Calculated properties

We ran r²SCAN+U on CuMn(CO3)2 in P-1 and found that its formation energy from the elements is -1.55 eV/atom.